First-principles data

r²SCAN gives an In atom (bonded to 5 O; 3.65 Å from the defect) at interstitial H (charge -1; as a hydroxyl; nearest metals Ga at 2.4 Å, Ga at 2.5 Å, Zn at 2.5 Å, Zn at 3.2 Å and In at 3.4 Å) in amorphous InGaZnO4 of low density (4.75 g/cm³) (remark: such values missed their lab check, which had only other elements; a learned potential made the glass; metals trap two of the electrons, and in HSE06 such forms are almost never as stable as charge +1; includes a lasting rearrangement of the glass; the sign means little, as η is near 1) a C_Q (e²qQ/h) of ¹¹⁵In of 263 MHz and an electric-field-gradient (EFG) asymmetry η of 0.97.